DFT results

crystal, symmetry, case, theory, remark, result
Ca₂Au₆Sb, -, "(10-10)-oriented film, film thickness ~11 Å, plane indexed on the ordered lattice", DFT-HSE06, -, computed electronic band gap 0.00 eV
TaW₂MoP₄(11-20) surface, P-6m2, 6.5 Å thick film, DFT-HSE06, -, WF 4.52 eV
WMn₂Si, P4/mmm, "neutral V_W, 32 atoms per supercell", vdW-DF2, doubtful, net spin magnetisation per cell 6.074 μ_B
YScPt2, Fm-3m, "(110) surface, 7.1 Å film", DFT-PBEsol, -, density of states within about 0.2 eV of the Fermi energy 0.662 states/eV per atom
Ta₂AlC MAX phase, P6₃/mmc, -, DFT-r2SCAN, -, ΔHf -0.62 eV atom⁻¹
WSSe, -, "Sb_W (next to 4 S and 2 Se) in a sheet, dopant: Sb, 8.33%", DFT-r2SCAN, -, WF 5.21 eV
Mg₃Sc₂SiO₈, Cm, "Bi_Mg (site 1 of 3), substitution level 1/6", PET-OMat-S (machine-learned potential), -, substitutional energy 5.59 eV
ZrCoZn(10-10) surface, P-62m, 5.9 Å thick film, DFT-r2SCAN, -, density of states within about 0.2 eV of the Fermi energy 0.826 states/eV per atom
lead(IV) oxide(001) surface, C2/m, 8.4 Å thick film, DFT (LDA), -, EA 7.47 eV
ordered Ta₀.₇₅Nb₀.₂₅P, Imm2, "neutral V_P (next to 2 Nb and 4 Ta), 32-atom cell, chemical potentials of the pure elements", DFT-PBEsol, -, defect formation energy 4.48 eV
RhPt₂In₄, C2/m, -, PET-OMat-S (machine-learned potential), -, V/N 21.5 Å3/atom
Tl₂Cu₂HfSe₄(010) surface, C2/m, 3.8 Å thick film, DFT-PBEsol, -, ionization potential (IP) 5.29 eV
Ta₂CoAl₃, R-3m, -, DFT-r2SCAN, -, cell parameter a 5.063 Å; lattice parameter c 11.78 Å
La₃Ga₃Ge, Imm2, -, DFT-HSE06, -, computed electronic band gap 0.00 eV
Sc₃RuRh₂Ga₃, P-62m, "neutral V_Ga, 27-atom cell, chemical potentials of the pure elements", DFT-PBEsol, -, defect formation energy 2.47 eV
CmO₂, Fm-3m, -, PBEsol+SOC, -, maximum site-projected spin moment 5.683 μ_B; max. abs. orbital moment on a single atom 0.568 μ_B